Task: estimate the DFT (PBEsol) result for a thin film exposing the (10-11) face of Ti4Mo3 (slab thickness ca. 11 Å, Miller indices {433} in the underlying cubic lattice, Nb substitution at the outermost Ti positions).
Answer: electronic DOS in a window of about ±0.2 eV centered on the Fermi energy 1.535 states/eV per atom

Q: What does DFT (PBEsol) give for Zr2Rh2Ag (P4/mbm) (remark: doubtful)?
A: The electronic DOS in a window of about ±0.2 eV centered on the Fermi energy is 0.796 states/eV per atom.

Q: What does hybrid DFT (HSE06) give for Mg3Pd2Ag3 (10-10) (#189) (12.6 Å thick)?
A: The electronic DOS in a window of about ±0.2 eV centered on the Fermi energy is 0.268 states/eV per atom.

Q: What does DFT (r2SCAN) give for V3Rh2 (1 1 0) (#139) (8.3 Å thick)?
A: The electronic DOS in a window of about ±0.2 eV centered on the Fermi energy is 1.372 states/eV per atom.